Simulation summary

| Compound | Space group | Case | Method | Remark | Result |
|---|---|---|---|---|---|
| (110) VWSi4 surface | C2/m | film 8.9 angstroms in thickness | DFT (PBE) | - | mean density of states in a window of roughly ±0.2 eV centred on E_F 0.605 states/eV per atom |
| (001) TiNiSi2 surface | Pmmn | film 4.8 angstroms in thickness | r2SCAN meta-GGA | - | mean density of states in a window of roughly ±0.2 eV centred on E_F 0.485 states/eV per atom |
| (100) KNi2Se2 surface | I4/mmm | film 3.9 angstroms in thickness | WC | - | mean density of states in a window of roughly ±0.2 eV centred on E_F 0.882 states/eV per atom |
| MoSi2-type Au2Al | - | - | r2SCAN meta-GGA | - | mean density of states in a window of roughly ±0.2 eV centred on E_F 0.226 states/eV per atom; mean Fermi velocity ⟨v_F⟩ 12.27 10⁵ m/s |
| (001) CrSi surface | P2_13 | film 6.8 angstroms in thickness | DFT-LDA | doubtful | mean density of states in a window of roughly ±0.2 eV centred on E_F 0.869 states/eV per atom |
| (010) ordered Hf0.5Ti0.5Si surface | Pmc2_1 | film 10.2 angstroms in thickness | DFT (PBEsol) | - | mean density of states in a window of roughly ±0.2 eV centred on E_F 0.690 states/eV per atom |
| L12 Fe3Pt | Pm-3m | (111) surface, 4.3 Å film | r2SCAN meta-GGA | - | mean density of states in a window of roughly ±0.2 eV centred on E_F 0.872 states/eV per atom; spin polarisation near the Fermi level -70.25 %; largest on-site spin moment 3.188 μB |
| (11-20) ordered Ta0.5Nb0.5C surface | P-6m2 | film 7.5 angstroms in thickness | r2SCAN meta-GGA | - | mean density of states in a window of roughly ±0.2 eV centred on E_F 0.361 states/eV per atom |